- CuNi2Ir(110) surface (Pmmm), 8.5 Å film: optB86b-vdW (remark: doubtful: it includes the strain energy of another functional's geometry) surface energy 2.27 J/m²
- wurtzite zinc monoxide(10-10) surface (P63mc), 8.5 Å film: PBE+D3(BJ) (remark: doubtful: it includes the strain energy of another functional's geometry) surface energy 1.11 J/m²
- ordered Ge0.5Si0.5O2(001) surface (P21), 14.1 Å film: DFT (r2SCAN) surface energy 1.74 J/m²
- ordered Cd0.5Hg0.5S(11-20) surface (R3m), 10.5 Å film: DFT-PBEsol (remark: doubtful: it includes the strain energy of another functional's geometry) surface energy 0.33 J/m²
- Ni2GeSi (P21/m), (010) surface, 5.1 Å film: DFT-PBEsol surface energy 1.88 J/m²
- Bi3Ga2In(100) surface (I-4m2), 9.3 Å film: DFT-PBE surface energy 0.28 J/m²
- antiferrodistortive strontium titanium trioxide(100) surface, 5.6 Å film: DFT (r2SCAN) (remark: doubtful: it includes the strain energy of another functional's geometry) surface energy 1.03 J/m²
- MoSiC2(11-20) surface (P3m1), 6.2 Å film: DFT-PBE surface energy 1.86 J/m²
- TaNbC2 (P-6m2), (11-20) surface, 7.6 Å film: PET-OMat-S (machine-learned potential) surface energy 2.27 J/m²
- NiCu5 (P2/m), (001) surface, 12.5 Å film: SevenNet-0 (machine-learned potential) surface energy 1.17 J/m²
- rock-salt tin antimonide(110) surface, 12.9 Å film: DFT-PBEsol surface energy 0.47 J/m²
- Al6VY(100) surface (I4mm), 6.0 Å film: PET-OMat-S (machine-learned potential) surface energy 1.27 J/m²